Q: What does HSE06 give for Na2CuSbS4 (Pmm2)?
A: The net spin moment is 0.12 Bohr magnetons per atom.

Q: What does r2SCAN give for Ti2Nb4Ni9 (Cm)?
A: The average volume per atom is 13.1 A^3/atom.

Q: What does rev-vdW-DF2 give for Nb2O5 (No. 2) (at 8 GPa)?
A: The electron effective mass is 1.42 mₑ.
In the lab, Nb2O5 (phase not stated) at ambient pressure shows an electron mass of 3 m_e (density-of-states).

Task: estimate the N12 result for ordered In0.5Sc0.5N (No. 156).
Answer: energy difference ΔE with respect to the P-3m1 arrangement having 50% dissimilar-atom pairs 17.53 meV/atom

Task: estimate the HSE06 result for Zr3NbAl2C2 (No. 156) (+2% biaxial strain in the (0001) plane).
Answer: computed E_gap 0.00 eV

Q: What does BEEF-vdW give for GeBr3 (No. 148)?
A: The computed E_gap is 2.77 eV.

Q: What does MS1 give for ordered NaZnSb0.5As0.5 (No. 115) (remark: doubtful: the gap is so narrow that the bands may be crossed or inverted)?
A: The computed direct band gap is 0.037 eV.

Task: estimate the r2SCAN result for TiAuAg (No. 107) (on the lattice of ScAuAg).
Answer: mean nearest-neighbor separation 2.878 Å and average nearest-neighbor distance at the 10-coordinate Ti site 2.907 Å

Q: What does r2SCAN+SOC give for In2BiSe (P4/mmm)?
A: The DOS within ~0.2 eV of EF is 0.368 states/eV per atom and the average electron speed at the Fermi level is 8.528 10⁵ m/s.

Task: estimate the r2SCAN result for NbCo3B2 (No. 191).
Answer: DOS within ~0.2 eV of EF 0.471 states/eV per atom

Q: What does PBEsol give for Ba3FeTa2O9 (P-3m1)?
A: The lowest Γ-point phonon frequency excluding acoustic modes (imaginary reported as negative) is 93.61 cm⁻¹.

Q: What does LMBJ give for SeO3 (No. 40)?
A: The computed direct band gap is 4.507 eV.

Task: estimate the HSE06 result for ordered Hf1.5Ti0.5CrSi2 (No. 38) (+1% uniaxial strain along [100]).
Answer: average volume per atom 15.5 A^3/atom

Q: What does RPA@r2SCAN give for PbSn2Se3 (P-3m1)?
A: The heat of formation is -0.48 eV atom⁻¹.

Q: What does r2SCAN give for VNi2Si (No. 11) (at 5 GPa)?
A: The longest Ni–X distance (X = first-shell neighbor) is 2.742 Å and the volumetric change is -2.206 %.

Task: estimate the HSEsol result for Co2PdPtNi5 (No. 2) (P-1 order with 0% unlike pairs) (remark: doubtful: it includes the strain energy of another functional's geometry).
Answer: energy relative to the ordered Cm structure -3.001 meV/atom

Task: estimate the r2SCAN result for β-MoGe2 (No. 139) (+1.5% uniaxial strain along [100]).
Answer: c lattice constant 8.173 Å, crystallographic density Dx 8.794 g/cc, mean nearest-neighbor separation 2.664 Å, minimum first-shell distance around Mo 2.706 Å, longest Mo–X distance (X = first-shell neighbor) 2.765 Å and strain averaged over the two transverse directions -0.300 %
Experiment gives unstrained MoGe2 (β, I4/mmm) a = 3.313, c = 8.195 Å (X-ray diffraction). Experiment gives unstrained MoGe2 (β, MoSi2 type, I4/mmm) a density of 8.91 g/cm³ (calculated from X-ray cell).

Task: estimate the PET-OMat-S (machine-learned potential) result for TiNb2Pb (No. 131) (remark: doubtful: the cell is unstable against strain in DFT).
Answer: GH 16.59 GPa, VRH-averaged elastic modulus E 47.67 GPa, second-order elastic constant C11 177.6 GPa, second-order elastic constant C12 118.7 GPa, second-order elastic constant C13 87.44 GPa and second-order elastic constant C33 186.0 GPa

Q: What does PBEsol give for Mo2Ag3Co3 (Amm2)?
A: The average volume per atom is 14.0 A^3/atom.

Task: estimate the r2SCAN result for Pt2Si3 (No. 194) (+0.5% uniaxial strain along [11-20]).
Answer: average volume per atom 15.9 A^3/atom

Q: What does r2SCAN+rVV10 give for Pb2SnS3 (No. 38) (-1.5% uniaxial strain along [001], other dimensions held)?
A: The electron effective mass is 0.24 mₑ.

Task: estimate the LC-ωPBE result for NaBaCoH6 (No. 216) (+1.12% shear strain between [110] and [001]).
Answer: computed direct band gap 9.701 eV, strain energy per atom 0.076 meV/atom and τ 0.158 GPa

Task: estimate the HSE06 result for AuPd2CuSn2 (No. 156).
Answer: computed E_gap 0.00 eV

Task: estimate the vdW-DF-cx result for TaZn3 (No. 139).
Answer: DOS within ~0.2 eV of EF 0.647 states/eV per atom

Q: What does optPBE-vdW give for BaSn (P63/mmc) (on the lattice of BaBi)?
A: The average electron speed at the Fermi level is 2.410 10⁵ m/s.

Q: What does PET-OMat-S (machine-learned potential) give for SrCoF4 (Cmcm)?
A: The average volume per atom is 14.9 A^3/atom.

Task: estimate the r2SCAN result for WTi3O8 (Immm) (-2.4% biaxial strain in the (001) plane).
Answer: lattice parameter along the a axis 5.806 Å, b-axis lattice constant 6.380 Å, c lattice constant 6.706 Å, crystallographic density Dx 6.089 g/cc, mean nearest-neighbor separation 1.936 Å and minimum first-shell distance around W 1.927 Å

Task: estimate the PET-MAD-S 1.6 (machine-learned potential) result for HfPo (No. 194).
Answer: heat of formation -0.16 eV atom⁻¹

Task: estimate the WC result for Sc2GaSb (No. 63).
Answer: DOS within ~0.2 eV of EF 0.513 states/eV per atom

Q: What does r2SCAN give for MnP-type PdGe (No. 62) (at 7.5 GPa)?
A: The computed E_gap is 0.00 eV.

Q: What does HSE06 give for Cd4Be3S6Se (No. 160)?
A: The computed E_gap is 2.47 eV.

Task: estimate the HSE06+BSE result for BSiSbN4 (No. 146).
Answer: Eb (lowest direct exciton) 0.853 eV, photon energy of the first optically allowed exciton resonance 3.422 eV and refractive index at λ = 589 nm from the Bethe–Salpeter equation 2.074